DFT results

| Crystal | Space group | Case | Theory | Remark | Result |
|---|---|---|---|---|---|
| tetragonal InTe | I4/mcm | strained +3% in shear between [100] and [001] | PET-OMAD-S (machine-learned potential) | - | energy relative to the unstrained cell 1.283 meV/atom; shear stress 0.434 GPa |
| LaYGeI2 | R3m | +3% biaxial strain in the (0001) plane | PET-OMAD-S+D3(BJ) (machine-learned potential) | - | energy relative to the unstrained cell 9.526 meV/atom; mean in-plane stress, positive in tension 1.537 GPa |
| ordered Sn0.0625Si0.4375Ge0.5 | Cm | (100) plane strained biaxially by +2.4%, remaining dimensions unchanged | MACE-MPA-0 (machine-learned potential) | - | energy relative to the unstrained cell 12.64 meV/atom; mean in-plane stress, positive in tension 3.499 GPa |
| Sc3AlN4 | Pm | -2% biaxial strain in the (010) plane | SCAN | doubtful: it includes the strain energy of another functional's geometry | energy relative to the unstrained cell 3.536 meV/atom |
| ordered Ge0.5Si2.5N4 | Pm | -1% [010] uniaxial strain | PBE | - | energy relative to the unstrained cell 1.655 meV/atom; uniaxial stress, positive in tension -4.728 GPa |
| hexagonal Ge2Bi2Te5 | P-3m1 | (0001) plane strained biaxially by -1.5%, remaining dimensions unchanged | rev-vdW-DF2 | - | energy relative to the unstrained cell 4.556 meV/atom; mean in-plane stress, positive in tension -1.555 GPa |
| MnFe2Pd4Ni5 | Pmm2 | +2.4% biaxial strain parallel to (100) | MACE-MPA-0 (machine-learned potential) | - | energy relative to the unstrained cell 9.861 meV/atom; mean in-plane stress, positive in tension 4.826 GPa |
| Sr3MgNb2O9 | P-3m1 | +1% uniaxial strain along [11-20], other dimensions held | RPBE | doubtful: it includes the strain energy of another functional's geometry | energy relative to the unstrained cell -4.027 meV/atom |
| Ag8Cu7Al | P3m1 | +1.5% uniaxial strain along [11-20] | PET-OMat-S (machine-learned potential) | - | energy relative to the unstrained cell 0.776 meV/atom; uniaxial stress, positive in tension 1.044 GPa |
| CdZn2O3 | Cm | uniaxial strain ∥ [100]: +2.25%, transverse dimensions constant | PBE+D3 | - | energy relative to the unstrained cell 3.341 meV/atom; uniaxial stress, positive in tension 3.393 GPa |
| C15 TaV2 | Fd-3m | -1.5% [001] uniaxial strain | PET-MAD-S 1.6 (machine-learned potential) | - | energy relative to the unstrained cell 2.590 meV/atom; uniaxial stress, positive in tension -3.620 GPa |
| BaPbZr2O6 | Pmm2 | -2% biaxial strain in the (001) plane | MACE-MPA-0 (machine-learned potential) | - | energy relative to the unstrained cell 9.020 meV/atom; mean in-plane stress, positive in tension -4.484 GPa |
| SrGaGeH | P3m1 | +2% biaxial strain parallel to (10-10) | PET-OMat-S+D3(BJ) (machine-learned potential) | - | energy relative to the unstrained cell 4.943 meV/atom; mean in-plane stress, positive in tension 2.016 GPa |
| Al2PSb | P3m1 | -0.5% uniaxial strain along [11-20] | PET-OMAD-S+D3(BJ) (machine-learned potential) | - | energy relative to the unstrained cell 0.148 meV/atom; uniaxial stress, positive in tension -0.409 GPa |
| ordered MoS1.5Se0.5 | P3m1 | +1.5% [1-100] uniaxial strain | LDA | doubtful: it includes the strain energy of another functional's geometry | energy relative to the unstrained cell 5.436 meV/atom |
| CoNi4Si10 | R-3m | +1.2% biaxial strain parallel to (0001) | PET-OMat-S (machine-learned potential) | - | energy relative to the unstrained cell 2.582 meV/atom; mean in-plane stress, positive in tension 2.636 GPa |